According to HSE, near-interfacial V_O defect with one S atom added, a-ZrO₂ on a-Al₂O₃ (within non-crystalline Al₂O₃, 0.1 Å from interface no. 1) (remark: one site in one model; a metastable level; the passivant doesn't stay bonded at the defect; the defect moves or rebonds away from this site; includes a wider rearrangement of the stack; an unsure charge correction; this method missed its lab check) has a transition level above valence band of amorphous ZrO2 (+6/+5) of 3.11 eV.